DFT results

Ge3 Si1 Sn6 (Cm, No. 8), neutral V<sub>Sn</sub> (site 2 of 6), 30-atom cell
functional: BLYP
N(E) within ~0.4 eV of E<sub>F</sub>: 0.270 states/eV per atom

In4 Mg1 Mn1 S8 (R3m, No. 160)
functional: optB86b-vdW
remark: not the ground state
N(E) within ~0.4 eV of E<sub>F</sub>: 0.117 states/eV per atom
spin polarisation of the electronic states near the Fermi level: 74.41 %
largest local magnetic moment (spin contribution): 4.191 μB

Ge1 Pd1 Te1 (P2<sub>1</sub>3, No. 198), neutral Pd<sub>Ge</sub>, 24-atom cell
functional: DFT-HSE06
N(E) within ~0.4 eV of E<sub>F</sub>: 0.298 states/eV per atom

Ag1 Al8 Cu1 Rh2 (P-1, No. 2), neutral O<sub>i</sub>, 24-atom cell
functional: HSE12s
N(E) within ~0.4 eV of E<sub>F</sub>: 0.212 states/eV per atom

WAs2 (C2/m), Y substituting for W, 1 in 12
functional: DFT-r2SCAN
N(E) within ~0.4 eV of E<sub>F</sub>: 0.376 states/eV per atom

As2 Nb3 P2 Ta1 (C2, No. 5), neutral V<sub>P</sub>, 32-atom cell
functional: rev-vdW-DF2
N(E) within ~0.4 eV of E<sub>F</sub>: 0.397 states/eV per atom

Cu2 Ge4 V1 Zr1 (P4mm, No. 99), In<sub>Ge</sub> (next to 4 Cu and 4 V), 1 in 16
functional: HSE12s
N(E) within ~0.4 eV of E<sub>F</sub>: 0.252 states/eV per atom

Ge1 Si7 (R-3m, No. 166), Sb<sub>Ge</sub>, under +0.8% of biaxial strain in the (0001) plane ({111} on the underlying cubic axes), 1 in 4
functional: GFN1-xTB (tight binding)
N(E) within ~0.4 eV of E<sub>F</sub>: 0.701 states/eV per atom

Ba1 Ir1 Rh1 Sn2 (I-4m2, No. 119), Cs<sub>Ba</sub>, 1 in 5
functional: N12
N(E) within ~0.4 eV of E<sub>F</sub>: 0.441 states/eV per atom

Bi4 Te1 Y5 (I4/m, No. 87)
functional: DFT (LDA)
remark: doubtful
N(E) within ~0.4 eV of E<sub>F</sub>: 0.306 states/eV per atom

Hf5 Sb3 Zn1 (P6<sub>3</sub>/mcm, No. 193), neutral V<sub>Zn</sub>, 36-atom cell
functional: DFT-r2SCAN
N(E) within ~0.4 eV of E<sub>F</sub>: 0.504 states/eV per atom

C1 Mo1 N2 Ta2 (Pm, No. 6)
functional: DFT-PBEsol
N(E) within ~0.4 eV of E<sub>F</sub>: 0.196 states/eV per atom

Ag1 Zn4 (C2/m, No. 12)
functional: DFT-HSE06
N(E) within ~0.4 eV of E<sub>F</sub>: 0.233 states/eV per atom

AlB2-type MgB<sub>2</sub> (P6/mmm, No. 191), Zr<sub>Mg</sub>, 6.25% Zr
functional: DFT-PBEsol
N(E) within ~0.4 eV of E<sub>F</sub>: 0.211 states/eV per atom

MoSi2-type Au<sub>2</sub>Al (I4/mmm, No. 139), Ge<sub>Al</sub>, 1 in 16
functional: rev-vdW-DF2
N(E) within ~0.4 eV of E<sub>F</sub>: 0.249 states/eV per atom

LaNi4B (P-31m)
functional: DFT-r2SCAN
N(E) within ~0.4 eV of E<sub>F</sub>: 0.548 states/eV per atom

C2 Hf3 N5 Nb4 (P1, No. 1), O<sub>N</sub> (site 3 of 5), 1 in 10
functional: DFT-PBEsol
N(E) within ~0.4 eV of E<sub>F</sub>: 0.315 states/eV per atom

L21 TiCo<sub>2</sub>Al, Si<sub>Al</sub>, 1 in 8
functional: DFT-PBEsol
N(E) within ~0.4 eV of E<sub>F</sub>: 0.575 states/eV per atom
spin polarisation of the electronic states near the Fermi level: 36.96 %
net μ<sub>spin</sub> per cell: 8.792 μB
largest local magnetic moment (spin contribution): 0.648 μB

MoRh2Cu (I4/mmm)
functional: DFT-r2SCAN
N(E) within ~0.4 eV of E<sub>F</sub>: 0.569 states/eV per atom
Voigt–Reuss–Hill shear modulus: 107.0 GPa
aggregate Young's modulus Y (VRH): 282.7 GPa
C<sub>11</sub>: 341.4 GPa
C<sub>12</sub>: 216.0 GPa
C<sub>13</sub>: 217.6 GPa

L12 VCo<sub>3</sub>, Cr<sub>V</sub>, 1 in 8
functional: DFT-PBEsol
N(E) within ~0.4 eV of E<sub>F</sub>: 1.001 states/eV per atom

Mo1 P3 Ta1 W1 (P-6m2, No. 187), Nb<sub>Ta</sub> (site 1 of 2), 1 in 6
functional: HISS
N(E) within ~0.4 eV of E<sub>F</sub>: 0.338 states/eV per atom

Ge2 Ir2 Th1 (P4/nmm, No. 129)
functional: DFT-PBEsol
N(E) within ~0.4 eV of E<sub>F</sub>: 0.509 states/eV per atom

V3Mo2Sn (Cmmm)
functional: DFT-r2SCAN
N(E) within ~0.4 eV of E<sub>F</sub>: 0.832 states/eV per atom
E<sub>mix</sub> (ref. Mo<sub>5</sub>Sn and V<sub>5</sub>Sn, both Cmmm): -109.4 meV per atom

Al1 Cu6 Mg1 (P-6m2, No. 187), neutral C<sub>i</sub>, 24-atom cell
functional: DFT-r2SCAN
N(E) within ~0.4 eV of E<sub>F</sub>: 0.269 states/eV per atom

Pt8Cu (I4/mmm)
functional: DFT-r2SCAN
N(E) within ~0.4 eV of E<sub>F</sub>: 1.226 states/eV per atom

Mo1 S2 Se2 Ta1, P<sub>S</sub> (next to 2 Mo and 1 Ta) in a sheet, 1 in 12
functional: r2SCAN+SOC
N(E) within ~0.4 eV of E<sub>F</sub>: 0.383 states/eV per atom

Bi1 S2 Sc4 (P2<sub>1</sub>/m, No. 11), Pb<sub>Bi</sub>, 1 in 4
functional: DFT (LDA)
N(E) within ~0.4 eV of E<sub>F</sub>: 0.659 states/eV per atom

TaPt2S2Se4 (P3m1), neutral Ta-on-Pt antisite (next to 3 S and 3 Se), 36-atom cell
functional: rVV10
N(E) within ~0.4 eV of E<sub>F</sub>: 0.433 states/eV per atom

N2 Y1 Zr1 (P4/mmm, No. 123)
functional: DFT-HSE06
N(E) within ~0.4 eV of E<sub>F</sub>: 0.203 states/eV per atom

L12 Pt<sub>3</sub>Ag (Pm-3m, No. 221), Ti<sub>Ag</sub>, 1 in 8
functional: DFT-HSE06
N(E) within ~0.4 eV of E<sub>F</sub>: 0.647 states/eV per atom

Fe4 Ru1 Ti5 (P4/mmm, No. 123), Nb<sub>Ti</sub> (site 1 of 3), 1 in 20
functional: DFT-HSE06
remark: doubtful
N(E) within ~0.4 eV of E<sub>F</sub>: 0.170 states/eV per atom

In1 Pd2 Sb1 (P-6m2, No. 187), Ga<sub>Sb</sub>, 1 in 8
functional: DFT-r2SCAN
N(E) within ~0.4 eV of E<sub>F</sub>: 0.453 states/eV per atom